| crystal | functional | single-axis rms displacement u_rms (Li, 0 K) [Å] | single-axis rms displacement u_rms (Cl, 0 K) [Å] |
|---|---|---|---|
| wurtzite lithium chloride | r2SCAN | 0.097 | 0.066 |